DFT results

GaAs, As-Sn pair (As_Ga–Sn_Ga), charge 0, spin 1/2, about Cs symmetry, nucleus: As with 3 Ga at 2.43 to 2.45 Å and 1 As at 2.51 Å, 2.51 Å from the atom with the most spin, mean of 2 alike
functional: PBEsol on HSE06 geometries
quadrupole coupling constant e²qQ/h of ⁷⁵As: 53.6 MHz
Voronoi spin population of the atom: 0.072 electrons